Calculated properties

Formula; Symmetry; Case; Theory; Remark; Result
Ir2Nb3Hf3; Pmm2; -; hybrid DFT (HSE06); -; density of states within about 0.2 eV of the Fermi energy 0.570 states/eV per atom
AlRh2Ta; P4/mmm; under uniaxial strain of -3% in the [110] direction; rev-vdW-DF2; -; "density of states within about 0.2 eV of the Fermi energy 0.499 states/eV per atom; mean Fermi speed 6.001 10⁵ m/s; energy relative to the unstrained structure 9.414 meV/atom; uniaxial stress (+ tensile, − compressive) -6.713 GPa"
Nb3TiCN3; P3m1; +0.8% (0001) biaxial strain; OFR2; -; "density of states within about 0.2 eV of the Fermi energy 0.440 states/eV per atom; energy relative to the unstrained structure 1.154 meV/atom; half-trace of the in-plane stress tensor (compression negative) 2.219 GPa"
ordered HgSe0.5Te0.5; Pmmn; -; DFT-PBEsol; -; density of states within about 0.2 eV of the Fermi energy 0.516 states/eV per atom
Cu2NiFe; I-4m2; in the unit cell of FePtCu2; DFT (r2SCAN); -; "density of states within about 0.2 eV of the Fermi energy 0.573 states/eV per atom; mean Fermi speed 3.865 10⁵ m/s; spin polarization near E_F -47.97 %; max. atomic spin moment m_s 3.345 Bohr magnetons; orbital part of the moment on the most strongly magnetic element 0.069 Bohr magnetons"
Ir3Si; I4/mcm; -3% (110) biaxial strain; BLYP; doubtful: the average over energy may be far from the value at the Fermi level itself, and can even change the other way; density of states within about 0.2 eV of the Fermi energy 0.634 states/eV per atom
In3YN4; Pm-3m; -; DFT (LDA); -; "density of states within about 0.2 eV of the Fermi energy 0.091 states/eV per atom; shear modulus (VRH average) 110.1 GPa; modulus of elasticity (Hill average) 275.3 GPa; elastic stiffness coefficient c11 313.6 GPa; elastic stiffness coefficient c12 118.4 GPa; elastic stiffness coefficient c44 119.4 GPa"
D019 SnV3; -; -; DFT (r2SCAN); -; density of states within about 0.2 eV of the Fermi energy 1.162 states/eV per atom
NbMnSr2O6; Fm-3m; starting from the Fm-3m structure; DFT (LDA); -; "density of states within about 0.2 eV of the Fermi energy 0.300 states/eV per atom; spin polarization near E_F 16.25 %; max. atomic spin moment m_s 2.825 Bohr magnetons"
VTiS2Se2; P-3m1; -; rVV10+SOC; -; "density of states within about 0.2 eV of the Fermi energy 0.417 states/eV per atom; max. atomic spin moment m_s 0.862 Bohr magnetons; largest absolute orbital contribution to an atom's magnetic moment 0.010 Bohr magnetons"
AuTi4AsP2; P-6m2; -; MS1; -; density of states within about 0.2 eV of the Fermi energy 0.773 states/eV per atom
ZnTi5Si2; I4/mmm; -; DFT (r2SCAN); -; density of states within about 0.2 eV of the Fermi energy 0.903 states/eV per atom